vapor-phase ligand metathesis of TaF₅ with BCl₃ giving TaClF₄ and BCl₂F by ωB97X-D3(BJ) => transition-state entropy at 298 K and 1 bar (relative to the separated reactants, singlet path, step 2 of 2) -169.5 J/(mol K), zero-point contribution to the transition-state enthalpy (relative to the separated reactants, singlet path, step 2 of 2) 2.7 kJ/mol
the gas-phase ligand exchange Ru(CH3)Cp(CO)2 + AlH3 → RuH(CH3)(CO)2 + AlH2Cp by ωB97X-D3(BJ) => transition-state entropy at 298 K and 1 bar (relative to the separated reactants, singlet path, step 2 of 2) -139.3 J/(mol K), zero-point contribution to the transition-state enthalpy (relative to the separated reactants, singlet path, step 2 of 2) 8.1 kJ/mol
vapor-phase ligand metathesis of MoF₆ with TiCl₄ giving MoClF₅ and TiCl₃F by ωB97X-D3(BJ) (ωB97X-V for some structures) => transition-state entropy at 298 K and 1 bar (relative to the separated reactants, singlet path, step 1 of 2) -161.4 J/(mol K), zero-point contribution to the transition-state enthalpy (relative to the separated reactants, singlet path, step 1 of 2) 4.4 kJ/mol
gas-phase oxidative addition Ru(chd)(CO)2 + HCl → RuH(chd)Cl(CO)2, chd: 1,3-cyclohexadiene by ωB97X-D3(BJ) => transition-state entropy at 298 K and 1 bar (relative to the separated reactants, singlet path, step 1 of 2) -139.3 J/(mol K), zero-point contribution to the transition-state enthalpy (relative to the separated reactants, singlet path, step 1 of 2) 2.8 kJ/mol
the gas-phase ligand exchange TiBr4 + BCl3 → TiBr3Cl + BBrCl2 by ωB97X-D3(BJ) => transition-state entropy at 298 K and 1 bar (relative to the separated reactants, singlet path, step 2 of 2) -156.3 J/(mol K), zero-point contribution to the transition-state enthalpy (relative to the separated reactants, singlet path, step 2 of 2) -0.1 kJ/mol
gas-phase reaction between MoO₂Br₂ and NH₃ yielding the addition product Mo(NH₂O)(OH)Br₂ by ωB97X-D3(BJ) => transition-state entropy at 298 K and 1 bar (relative to the separated reactants, triplet path, step 2 of 2) -141.8 J/(mol K), zero-point contribution to the transition-state enthalpy (relative to the separated reactants, triplet path, step 2 of 2) 6.1 kJ/mol
vapor-phase ligand metathesis of WF₆ with AlCl₃ giving WClF₅ and AlCl₂F by ωB97X-D3(BJ) => transition-state entropy at 298 K and 1 bar (relative to the separated reactants, singlet path, step 1 of 2) -160.1 J/(mol K), zero-point contribution to the transition-state enthalpy (relative to the separated reactants, singlet path, step 1 of 2) 4.6 kJ/mol
gas-phase silylation Pt(CH3)2(cod) + SiH4 → Pt(SiH3)(CH3)(cod) + CH4, cod: 1,5-cyclooctadiene by ωB97X-D3(BJ) => transition-state entropy at 298 K and 1 bar (relative to the separated reactants, singlet path, step 1 of 2) -160.1 J/(mol K), zero-point contribution to the transition-state enthalpy (relative to the separated reactants, singlet path, step 1 of 2) 9.9 kJ/mol